DFT results

compound & case & method & remark & result \\
\hline
cation–anion codoped Pca2₁ ZrO$_2$ (La on 6.25% of cation sites, F on 3.12% of anion sites) & at zero stress, single quasirandom Zr$_{30}$La$_2$O$_{62}$F$_2$ supercell without domain walls, tensor axes: 1 long axis, 3 along P (P = 0 in fluorite) & LDA & not checked against measurements & piezoelectric constant e33 -1.77 C/m²; piezoelectric constant e31 -1.18 C/m²; piezoelectric constant e32 -1.45 C/m²; piezoelectric constant e15 -0.15 C/m²; piezoelectric constant e24 0.84 C/m² \\
wurtzite Al$_{0.67}$Sc$_{0.33}$N containing 16.7 at.% gallium relative to total cations & (0001) monodomain film, in-plane biaxial strain -2%, a single quasi-random Al$_{24}$Sc$_{16}$Ga$_8$N$_{48}$ configuration & LDA & not checked against measurements & piezoelectric constant e33 1.79 C/m²; piezoelectric constant e31 -0.78 C/m²; piezoelectric constant e15 -0.42 C/m²; piezoelectric constant e31,f of a clamped film -1.77 C/m² \\
polar orthorhombic (Pca21) ZrO$_2$ with Ca on 3.12% of the cation sites and compensating vacancies on 1.56% of the O sites & at zero stress, single quasirandom Zr$_{31}$CaO$_{63}$ supercell without domain walls, tensor axes: 1 long axis, 3 along P (P = 0 in fluorite) & HSE06 & not checked against measurements & piezoelectric constant e33 -1.19 C/m²; piezoelectric constant e31 -1.67 C/m²; piezoelectric constant e32 -1.72 C/m²; piezoelectric constant e15 -0.28 C/m²; piezoelectric constant e24 0.60 C/m² \\
polar orthorhombic (Pca21) Hf$_{0.5}$Zr$_{0.5}$O$_2$ with Gd on 12.5% of the cation sites and compensating vacancies on 3.12% of the O sites & one Hf$_{14}$Zr$_{14}$Gd$_4$O$_{62}$ quasi-random supercell as a single-domain (001) film, equibiaxial strain of 0%, Voigt axes set with 1 on the long axis and 3 on the polarization vector counted from the fluorite structure & PBEsol & not checked against measurements & piezoelectric constant e33 -0.76 C/m²; piezoelectric constant e31 -0.06 C/m²; piezoelectric constant e32 -1.05 C/m²; piezoelectric constant e15 0.22 C/m²; piezoelectric constant e24 0.73 C/m² \\
Pca2_1 ZrO$_2$:(Gd,Si) with 6.25% Gd and 3.12% Si on the cation sublattice and 1.56% charge-compensating V_O on the O sublattice & at zero stress, single quasirandom Zr$_{29}$Gd$_2$SiO$_{63}$ supercell without domain walls, tensor axes: 1 long axis, 3 along P (P = 0 in fluorite) & r²SCAN & not checked against measurements; functionals disagree widely & piezoelectric constant e33 -0.52 C/m² \\
polar orthorhombic (Pca21) HfO$_2$ with Ca on 6.25% of the cation sites and compensating vacancies on 3.12% of the O sites & one Hf$_{30}$Ca$_2$O$_{62}$ quasi-random supercell as a single-domain (111) film, equibiaxial strain of -2%, Voigt axes set with 1 on the long axis and 3 on the polarization vector counted from the fluorite structure & r²SCAN & not checked against measurements & piezoelectric constant e33 -1.39 C/m²; piezoelectric constant e31 -1.01 C/m²; piezoelectric constant e32 -1.54 C/m²; piezoelectric constant e15 -0.22 C/m²; piezoelectric constant e24 0.56 C/m² \\
polar orthorhombic (Pca21) Hf$_{0.5}$Zr$_{0.5}$O$_2$ with Sc on 6.25% of the cation sites and compensating vacancies on 1.56% of the O sites & one Hf$_{15}$Zr$_{15}$Sc$_2$O$_{63}$ quasi-random supercell as a single-domain (111) film, equibiaxial strain of -3%, Voigt axes set with 1 on the long axis and 3 on the polarization vector counted from the fluorite structure & r2SCAN+rVV10 & not checked against measurements & piezoelectric constant e33 -2.09 C/m²; piezoelectric constant e31 -0.61 C/m²; piezoelectric constant e32 -1.81 C/m²; piezoelectric constant e15 -0.04 C/m²; piezoelectric constant e24 0.78 C/m² \\
wurtzite Al$_{0.83}$Sc$_{0.17}$N containing 4.17 at.% indium relative to total cations & zero external stress, random alloy modelled by one Al$_{38}$Sc$_8$In$_2$N$_{48}$ SQS, no domain walls & r²SCAN & not checked against measurements & piezoelectric constant e33 1.79 C/m²; piezoelectric constant e31 -0.65 C/m²; piezoelectric constant e15 -0.29 C/m²; piezoelectric constant e31,f of a clamped film -1.39 C/m² \\